Calculated properties

crystal, system, functional, remark, result
bond-breaking step HCOOH* → CHOH* + oxygen adatom on molybdenum (321) with a preadsorbed N(CH3)2 density of 3.6 nm⁻², A = 1.11 nm², harmonic transition-state theory on rev-vdW-DF2, this method missed its lab check on clean surfaces' barriers; any barrier to entering the layer is left out, "common logarithm of the reaction probability per surface collision from the gas phase at 300 °C, layer blocking not included 0.0"
reaction Ir(EtCp)(cod)* → Ir(cyclo[CCH2CH2CHCHCH2CH2CH])(EtCp)* + H* on Ir(211) precovered with 7.7 CO per nm², "1.82 nm² cell, cod: 1,5-cyclooctadiene", harmonic transition-state theory on RPBE//rev-vdW-DF2, "the barrier may be too high, as the path starts above the reactants' lowest state; any barrier to entering the layer is left out; may be too fast, as any rise to the separated fragments isn't counted", "common logarithm of the reaction probability per surface collision from the gas phase at 300 °C, layer blocking not included -38.2"
reaction Ru(C6H6)(tmm)* → Ru(cyclo[CCHCHCHCHCH])(tmm)* + H* on Ru(0001) precovered with 7.5 NH per nm², "1.59 nm² cell, tmm: trimethylenemethane", harmonic transition-state theory on RPBE//rev-vdW-DF2, "the layer has a lower arrangement that the search missed; the barrier may be too high, as the path starts above the reactants' lowest state; any barrier to entering the layer is left out; may be too fast, as any rise to the separated fragments isn't counted", "common logarithm of the reaction probability per surface collision from the gas phase at 300 °C, layer blocking not included -17.9"
the reaction Si3H8* → SiH3SiH2SiH2* + H* on Si-terminated C54-TiSi2(111) precovered with 3.9 (Cp) per nm², 1.82 nm² cell, harmonic transition-state theory on rev-vdW-DF2, "this method missed its lab check on clean surfaces' barriers; the layer has a lower arrangement that the search missed; the barrier may be too high, as the path starts above the reactants' lowest state; the barrier may be too low, as DFT didn't follow the whole path", "common logarithm of the reaction probability per surface collision from the gas phase at 300 °C, layer blocking not included -15.8"
surface reaction SiH2I2* → SiH2I* + I* on silicon-terminated CoSi2(111) precovered with 1.8 PF3/nm², A = 1.12 nm², harmonic transition-state theory on RPBE//rev-vdW-DF2, any barrier to entering the layer is left out, "common logarithm of the reaction probability per surface collision from the gas phase at 300 °C, layer blocking not included -12.6"
the reaction WOCl4* → WOCl3* + Cl* on Si-terminated tetragonal WSi2(112) precovered with 4.8 CH3 per nm², 1.24 nm² cell, harmonic transition-state theory on r2SCAN+rVV10//rev-vdW-DF2, "the same calculation in rev-vdW-DF2 missed its lab check on clean surfaces' barriers; the surface itself rearranges; the layer rearranges into a higher form than its reference, and a lower one may exist; DFT didn't follow the whole path; may be too fast, as any rise to the separated fragments isn't counted", "common logarithm of the reaction probability per surface collision from the gas phase at 300 °C, layer blocking not included -8.7"
AlH(CH3)2* → Al(CH3)2* + H* on Ni-precovered Al/Ni-terminated NiAl(110) (22.4 Ni/nm²), A = 0.94 nm², harmonic transition-state theory on r2SCAN+rVV10//rev-vdW-DF2, the same calculation in rev-vdW-DF2 missed its lab check on clean surfaces' barriers; may include the slab's own magnetism, log10 of the probability of reaction per surface impingement from the gas at 300 °C 0.0
the reaction N2H4* → NH2NH* + H* on Rh(111) precovered with 9.9 CO per nm², 1.01 nm² cell, harmonic transition-state theory on rev-vdW-DF2, this method missed its lab check on clean surfaces' barriers; any barrier to entering the layer is left out, "common logarithm of the reaction probability per surface collision from the gas phase at 300 °C, layer blocking not included 0.0"
the reaction SiHCl3* → SiCl3* + H* on Si-terminated tetragonal MoSi2(112) precovered with 19.4 Mo per nm², 1.24 nm² cell, harmonic transition-state theory on RPBE//rev-vdW-DF2, "the path may rise further; only an estimate, as no saddle converged; may be too fast, as any rise to the separated fragments isn't counted; further bonds break past the saddle", log10 of the probability of reaction per surface impingement from the gas at 300 °C -7.2
reaction Al(acac)I2* → AlI2* + acac* on Al/Cu-terminated θ-CuAl2(101), acac: acetylacetonate, harmonic transition-state theory on RPBE//rev-vdW-DF2, "the path may rise further; only an estimate, as no saddle converged", log10 of the probability of reaction per surface impingement from the gas at 300 °C -13.7
reaction Al(EtCp)(CH3)2* → Al(EtCp)(CH3)* + CH3* on Al/Ru-terminated RuAl(110), -, harmonic transition-state theory on optB88-vdW//rev-vdW-DF2, the same calculation in rev-vdW-DF2 missed its lab check on barriers, log10 of the probability of reaction per surface impingement from the gas at 300 °C 0.0